Computed values

[DFT (r2SCAN)] (111)-oriented fluorite-phase NiSi₂, terminated by Si, with fluorine deposited at random positions (8.0 at./nm²) and annealed, avg. of 2 samples in a 151 Å² surface cell, top layer to next (Ni) layer 0.78 Å as cut: d_Ni-F (mean, added atom–substrate bonds) = 2.20 Å, d_Si-F (mean, added atom–substrate bonds) = 1.60 Å